Calculated properties

Task: estimate the HISS result for the arsenic-hydrogen pair (As_Si–Hᵢ) in 4H-SiC (Si site with quasi-cubic stacking, spin magnetic moments of 1 μB in the +1 charge state and 0 μB in the 0 charge state, with the +1 state in a metastable atomic configuration) (remark: one charge is never the lowest (negative U); such values missed their lab check).
Answer: vertical luminescence energy for conduction-band electron capture, initial defect charge +1 2.09 eV, vertical defect-to-conduction-band transition energy, initial charge 0 3.42 eV, vertical PL energy, valence band hole captured by the defect at q = 0 0.26 eV and vertical optical ionization energy, hole to the valence band, initial charge state +1 1.59 eV

Q: What does r²SCAN ΔSCF on r²SCAN+rVV10 geometries give for a C atom (in a molecule with no bond to the surface; bonded to 2 H, N and C; C-N 1.46 Å, C-C 1.53 Å; one of 5 alike) of intact adsorbed Ta(NtBu)(NEt2)3 on NH₂- and NH-covered beta-phase Si₃N₄(0001) (6.0 and 6.0 per nm², respectively) (areal coverage of 0.67 per square nanometer) (remark: not checked against measurements)?
A: The core-level C 1s binding-energy shift (relative to C bonded to 2 H, N and C in gaseous Ta(NtBu)(NEt2)3, a mean over 6 such atoms) is -0.57 eV, the initial-state part of the C 1s shift (relative to C bonded to 2 H, N and C in gaseous Ta(NtBu)(NEt2)3, a mean over 6 such atoms) is 0.00 eV and the final-state (screening) part of the C 1s shift (relative to C bonded to 2 H, N and C in gaseous Ta(NtBu)(NEt2)3, a mean over 6 such atoms) is -0.57 eV.

Task: estimate the HSE06 result for gold replacing titanium (Au_Ti) in rutile TiO₂ (total spin moment of 0 μB in the +1 charge state and 1 μB in the 0 charge state) (remark: one charge is never the lowest (negative U); depends on the cell's size; a lower state was found; such barriers missed their lab check, and real ones can be far lower).
Answer: Marcus barrier for electron capture in charge state +1 0.08 eV

Task: estimate the PBEsol ΔSCF on r²SCAN+rVV10 geometries result for an O atom (bonded to O, and to Ge of the surface) of intact adsorbed O2 on bare Si0.5Ge0.5(100), with buckled dimers (p(2×2)) (coverage 0.82 per nm²) (remark: one random arrangement of the alloy; at best metastable, as a reacted form is lower; less sure, as electrons probably drifted into a level that the hole pulls down).
Answer: O 1s core ionization energy (relative to the vacuum level of the surface with no adsorbate, calibrated using one experimental peak) 536.05 eV

Task: estimate the HSE06 ΔSCF result for an added In atom (bonded to 5 O at 2.00 to 2.30 Å; 0.6 Å into the amorphous HfO2 from the interface) at In on Hf's site (charge -1; 0.6 Å into the amorphous HfO2 from the interface) in a stack of all-amorphous HfO₂-on-InGaZn₄O₇ stack (remark: atoms' shifts narrowly missed their lab check; one small model of the interface; includes this model's interface dipole).
Answer: In 3d XPS peak shift toward higher binding energy from the average position inside the amorphous InGaZn₄O₇ before the defect is introduced -0.80 eV

Task: estimate the r²SCAN on r²SCAN+rVV10 geometries result for a C atom (in C2H5Zn; bonded to 2 H, C and Zn) of reacted ZnEt2 (split into C2H5Zn (on Ga and O) and C2H5 (on Ga)) on pristine β-Ga₂O₃(010) (areal coverage of 0.73 per square nanometer) (remark: the surface is metastable, as it has a lower form; other products may be lower).
Answer: ground-state Bader charge of C -0.44 e, atoms-in-molecules (AIM) charge on C with the core vacancy present and its charge counted -1.21 e and number of electrons gained by the adsorbate on core-hole formation from Bader analysis, which overestimates the charge transfer 0.32

Q: What does r²SCAN+rVV10 give for the reaction B-O + HCl → B-Cl + H-O of one molecule with one B-O bond in borosilicate glass with a 4:15 molar ratio of boron to silicon (model composition Si₃₀B₈O₇₂) (attack on B in one BO3 unit, breaking a representative 1.36 Å bond to the O that bridges 1 B and 1 Si at 143°) (remark: the glass is a bond-switching model)?
A: The ΔZPE of the pre-reaction complex (vs. free molecule + bare glass) is 0.06 eV and the zero-point vibrational energy correction to the reaction energy (isolated molecule and bare glass as reactants) is 0.12 eV.

Task: estimate the rev-vdW-DF2 result for the band of the rock of CH3 bonded to O (4 modes per cell) at the reacting site after the step Si-H* + SiPh(OMe)3 → Si-SiPh(OMe)2* + MeOH on H-terminated Si(100)-(2×1) (one H per dimer atom) (computational cell 1.2 nm² in area) (remark: not checked against measurements; the product may have lower forms).
Answer: IR band intensity per simulation cell (electric field along the surface normal) 0.7 km/mol